Formula & Space group & Method & Remark & Result & experiment \\
\hline
CdInAlO$_4$ & R3m & SevenNet-l3i5 (machine-learned potential) & - & Hill-averaged shear modulus G$_H$ 39.40 GPa; isotropic Young's modulus in the Voigt–Reuss–Hill (VRH) scheme 108.7 GPa; C$_{11}$ 202.6 GPa; C$_{12}$ 111.0 GPa; C$_{13}$ 117.1 GPa; C$_{33}$ 276.7 GPa & - \\
Ga$_5$AlP$_5$As & Cm & MACE-MPA-0 (machine-learned potential) & - & Hill-averaged shear modulus G$_H$ 33.48 GPa; isotropic Young's modulus in the Voigt–Reuss–Hill (VRH) scheme 87.10 GPa; ν (Hill average) 0.301; estimated Vickers hardness (empirical correlation) 5.056 GPa; longitudinal sound speed in the polycrystalline material 5.456 km s⁻¹; transverse sound velocity v$_t$ of the polycrystalline aggregate 2.912 km s⁻¹ & - \\
Cu$_2$TlGaS$_4$ & I$\bar{4}$ & SevenNet-l3i5 (machine-learned potential) & - & Hill-averaged shear modulus G$_H$ 21.40 GPa; isotropic Young's modulus in the Voigt–Reuss–Hill (VRH) scheme 58.03 GPa; C$_{11}$ 84.01 GPa; C$_{12}$ 56.50 GPa; C$_{13}$ 58.87 GPa; C$_{33}$ 87.59 GPa & - \\
Ti$_3$MoAl$_8$ & Imm2 & EAM (force field) & - & Hill-averaged shear modulus G$_H$ 20.96 GPa; isotropic Young's modulus in the Voigt–Reuss–Hill (VRH) scheme 55.88 GPa; ν (Hill average) 0.333; longitudinal sound speed in the polycrystalline material 4.764 km s⁻¹; transverse sound velocity v$_t$ of the polycrystalline aggregate 2.385 km s⁻¹; θ$_D$ from elastic constants 309.1 K & - \\
cubic perovskite SZO & - & PBEsol & - & Hill-averaged shear modulus G$_H$ 94.50 GPa; isotropic Young's modulus in the Voigt–Reuss–Hill (VRH) scheme 238.0 GPa; C$_{11}$ 343.3 GPa; C$_{12}$ 75.44 GPa; C$_{44}$ 74.61 GPa & SrZrO3 (perovskite, Pnma): Young's modulus 170 GPa \\
LaYFe$_2$O$_6$ & P$\bar{3}$m1 & SevenNet-l3i5 (machine-learned potential) & not the ground state & Hill-averaged shear modulus G$_H$ 48.04 GPa; isotropic Young's modulus in the Voigt–Reuss–Hill (VRH) scheme 129.9 GPa; C$_{11}$ 187.7 GPa; C$_{12}$ 114.2 GPa; C$_{13}$ 128.7 GPa; C$_{33}$ 205.4 GPa & - \\
w-BN & P63mc & PET-OMat-S (machine-learned potential) & - & Hill-averaged shear modulus G$_H$ 375.6 GPa; isotropic Young's modulus in the Voigt–Reuss–Hill (VRH) scheme 836.3 GPa; C$_{11}$ 910.9 GPa; C$_{12}$ 142.4 GPa; C$_{13}$ 29.66 GPa; C$_{33}$ 1017 GPa & BN (cubic (c-BN), F-43m): shear modulus 405 GPa; BN (hexagonal, P63/mmc): Young's modulus 84 GPa (ceramic, hot-pressed, parallel direction) \\
KLiNb$_2$O$_6$ & R3 & MACE-MPA-0 (machine-learned potential) & - & Hill-averaged shear modulus G$_H$ 28.41 GPa; isotropic Young's modulus in the Voigt–Reuss–Hill (VRH) scheme 71.74 GPa; C$_{11}$ 162.7 GPa; C$_{12}$ 72.62 GPa; C$_{13}$ 17.59 GPa; C$_{33}$ 40.23 GPa & - \\
SnGe$_3$Si$_2$N$_8$ & Pm & SevenNet-l3i5 (machine-learned potential) & - & Hill-averaged shear modulus G$_H$ 68.71 GPa; isotropic Young's modulus in the Voigt–Reuss–Hill (VRH) scheme 177.2 GPa; ν (Hill average) 0.289; estimated Vickers hardness (empirical correlation) 10.38 GPa; longitudinal sound speed in the polycrystalline material 6.982 km s⁻¹; transverse sound velocity v$_t$ of the polycrystalline aggregate 3.802 km s⁻¹ & - \\
inverse perovskite Ba$_3$PbO & - & MACE-MPA-0 (machine-learned potential) & - & Hill-averaged shear modulus G$_H$ 20.26 GPa; isotropic Young's modulus in the Voigt–Reuss–Hill (VRH) scheme 50.84 GPa; C$_{11}$ 61.14 GPa; C$_{12}$ 21.27 GPa; C$_{44}$ 20.48 GPa; ν (Hill average) 0.255 & - \\
Sr$_2$TaSnO$_6$ & P4/mmm & MACE-MPA-0 (machine-learned potential) & - & Hill-averaged shear modulus G$_H$ 69.00 GPa; isotropic Young's modulus in the Voigt–Reuss–Hill (VRH) scheme 165.9 GPa; C$_{11}$ 235.5 GPa; C$_{12}$ 40.17 GPa; C$_{13}$ 28.55 GPa; C$_{33}$ 180.0 GPa & - \\
AlBNAs & P$\bar{6}$m2 & PBE+D3(BJ) & doubtful & Hill-averaged shear modulus G$_H$ 48.95 GPa; isotropic Young's modulus in the Voigt–Reuss–Hill (VRH) scheme 122.1 GPa; C$_{11}$ 412.6 GPa; C$_{12}$ 151.1 GPa; C$_{13}$ 2.78 GPa; C$_{33}$ 33.47 GPa & - \\